Computed values

Within SCAN, monoclinic Cs₂SSe₃Sn₂Sr (#8) (remark: doubtful: it includes the strain energy of another functional's geometry) is found to have an energy of mixing ΔE_mix (reference states: Cs₂SrSn₂Se₄ and Cs₂SrSn₂S₄, both in space group C2/m) of 4.894 meV/atom.